{"compound": "copper dialuminide", "space_group": "I4/mcm", "system": "suspended (110)-oriented film, 1.13 nm in thickness,, 11 atomic planes, both surfaces ending in Al 0.77 Å above the adjacent Cu plane as cut", "method": "RPBE on rescaled r2SCAN geometries", "remark": "not checked against measurements", "excess energy over the bulk crystal (0 K, surplus atoms referred to Cu metal) [eV/atom]": 0.131, "excess energy per nominal surface area (0 K, surplus atoms referred to Cu metal) [J/m²]": 0.79}
{"compound": "nickel monoaluminide", "space_group": "Pm-3m", "system": "suspended (110)-oriented film, 1.42 nm in thickness,, thickness of 7 atomic planes", "method": "r²SCAN", "remark": "not checked against measurements", "excess energy over the bulk crystal (0 K) [eV/atom]": 0.185, "excess energy per nominal surface area (0 K) [J/m²]": 1.79}
{"compound": "Mo3Al intermetallic", "space_group": "Pm-3n", "system": "isolated [100] nanowire with a diameter of 0.79 nm, made, 16 atoms per unit cell, composition Al4Mo12", "method": "r²SCAN", "remark": "not checked against measurements; magnetic here, unlike the bulk, perhaps spuriously", "excess energy over the bulk crystal (0 K) [eV/atom]": 1.516, "excess energy per nominal surface area (0 K) [J/m²]": 3.16}
{"compound": "rhodium silicide", "space_group": "Pnma", "system": "suspended (010)-oriented film, 0.31 nm in thickness,, thickness of 2 atomic planes", "method": "RPBE on rescaled r2SCAN geometries", "remark": "not checked against measurements", "excess energy over the bulk crystal (0 K) [eV/atom]": 0.733, "excess energy per nominal surface area (0 K) [J/m²]": 1.30}
{"compound": "Ir", "space_group": "Fm-3m", "system": "free-standing 0.22 nm thick (111) film, 1 atomic layer", "method": "r²SCAN", "remark": "not checked against measurements; the relaxation wasn't fully converged; magnetic here, unlike the bulk, perhaps spuriously", "excess energy over the bulk crystal (0 K) [eV/atom]": 2.080, "excess energy per nominal surface area (0 K) [J/m²]": 2.59}
{"compound": "tungsten", "space_group": "Im-3m", "system": "suspended (110)-oriented film, 2.24 nm in thickness,, thickness of 10 atomic planes", "method": "r²SCAN", "remark": "not checked against measurements", "excess energy over the bulk crystal (0 K) [eV/atom]": 0.314, "excess energy per nominal surface area (0 K) [J/m²]": 3.53}
{"compound": "Ta", "space_group": "Im-3m", "system": "free-standing 1.82 nm thick (100) film, 11 atomic layers", "method": "r²SCAN", "remark": "not checked against measurements", "excess energy over the bulk crystal (0 K) [eV/atom]": 0.330, "excess energy per nominal surface area (0 K) [J/m²]": 2.66}
{"compound": "Ag", "space_group": "Fm-3m", "system": "free-standing 4.98 nm thick (111) film, 21 atomic layers", "method": "r²SCAN", "remark": "not checked against measurements", "excess energy over the bulk crystal (0 K) [eV/atom]": 0.039, "excess energy per nominal surface area (0 K) [J/m²]": 0.90}
{"compound": "titanium disilicide", "space_group": "Fddd", "system": "isolated [010] nanowire with a diameter of 0.81 nm, made, bulk lattice parameters ordered a < b < c, periodic unit Ti10Si20 with 30 atoms", "method": "PBEsol on rescaled r2SCAN geometries", "remark": "not checked against measurements; partly reconstructed from the ideal cut", "excess energy over the bulk crystal (0 K) [eV/atom]": 0.907, "excess energy per nominal surface area (0 K) [J/m²]": 2.11}
{"compound": "aluminum", "space_group": "Fm-3m", "system": "isolated [100] nanowire with a diameter of 1.27 nm, made, 32 atoms/cell", "method": "r²SCAN", "remark": "not checked against measurements", "excess energy over the bulk crystal (0 K) [eV/atom]": 0.377, "excess energy per nominal surface area (0 K) [J/m²]": 1.21}
{"compound": "VSi2", "space_group": "P6222", "system": "free-standing 0.46 nm diameter [2-1-10] nanowire, 6 atoms per repeat, as V2Si4", "method": "r²SCAN", "remark": "not checked against measurements; magnetic here, unlike the bulk, perhaps spuriously", "excess energy over the bulk crystal (0 K) [eV/atom]": 1.291, "excess energy per nominal surface area (0 K) [J/m²]": 1.90}
{"compound": "tungsten disilicide", "space_group": "I4/mmm", "system": "suspended (110)-oriented film, 0.45 nm in thickness,, thickness of 2 atomic planes", "method": "PBEsol on rescaled r2SCAN geometries", "remark": "not checked against measurements", "excess energy over the bulk crystal (0 K) [eV/atom]": 0.923, "excess energy per nominal surface area (0 K) [J/m²]": 2.51}